formula  symmetry  system  method  result
MgSnVCl6  P-31c  119Sn Mössbauer spectrum  r2SCAN meta-GGA  Sn IS vs. CaSnO3 or SnO2 4.41 mm/s; quadrupole splitting ΔEQ of Sn 0.13 mm/s; electric field gradient Vzz at Sn -1.55 ×10²¹ V/m²; asymmetry parameter η of the Sn EFG tensor 0.00
Li2ZnSnS4  Pc  119Sn Mössbauer spectrum  r2SCAN meta-GGA  Sn IS vs. CaSnO3 or SnO2 1.29 mm/s; quadrupole splitting ΔEQ of Sn -0.07 mm/s; electric field gradient Vzz at Sn 0.81 ×10²¹ V/m²; asymmetry parameter η of the Sn EFG tensor 0.84
Pd4Cu3Sn  P4/mmm  119Sn Mössbauer spectrum  r2SCAN meta-GGA  Sn IS vs. CaSnO3 or SnO2 1.42 mm/s; quadrupole splitting ΔEQ of Sn -0.20 mm/s; electric field gradient Vzz at Sn 2.37 ×10²¹ V/m²; asymmetry parameter η of the Sn EFG tensor 0.00
inverse perovskite Nd3SnN  -  119Sn Mössbauer spectrum  r2SCAN+rVV10  Sn IS vs. CaSnO3 or SnO2 1.70 mm/s; quadrupole splitting ΔEQ of Sn 0.00 mm/s
SrNi2Sn2  C2/m  119Sn Mössbauer spectrum  r2SCAN meta-GGA  Sn IS vs. CaSnO3 or SnO2 1.87 mm/s; quadrupole splitting ΔEQ of Sn -1.51 mm/s; electric field gradient Vzz at Sn 18.2 ×10²¹ V/m²; asymmetry parameter η of the Sn EFG tensor 0.04
TiTa2Sn  Cmcm  119Sn Mössbauer spectrum  r2SCAN meta-GGA  Sn IS vs. CaSnO3 or SnO2 1.69 mm/s; quadrupole splitting ΔEQ of Sn -0.72 mm/s; electric field gradient Vzz at Sn 8.24 ×10²¹ V/m²; asymmetry parameter η of the Sn EFG tensor 0.59
LiInSnCl4  P21/m  119Sn Mössbauer spectrum  r2SCAN+rVV10  Sn IS vs. CaSnO3 or SnO2 3.64 mm/s; quadrupole splitting ΔEQ of Sn 1.44 mm/s; electric field gradient Vzz at Sn -17.4 ×10²¹ V/m²; asymmetry parameter η of the Sn EFG tensor 0.14
K3PaSn2Te6  C2/m  119Sn Mössbauer spectrum  r2SCAN+rVV10  Sn IS vs. CaSnO3 or SnO2 3.67 mm/s; quadrupole splitting ΔEQ of Sn 0.13 mm/s; electric field gradient Vzz at Sn -1.61 ×10²¹ V/m²; asymmetry parameter η of the Sn EFG tensor 0.08